{"formula": "Hf₂PdP₂(112̄0) surface", "sg": "P6₃/mmc, #194", "case": "7.8 Å thick film", "xc": "PBEsol", "surface energy [J m⁻²]": 1.67}
{"formula": "Zr₆C₂N(001) surface", "sg": "P4₂/mnm, #136", "case": "10.0 Å thick film", "xc": "PET-OMAD-S (machine-learned potential)", "surface energy [J m⁻²]": 2.51}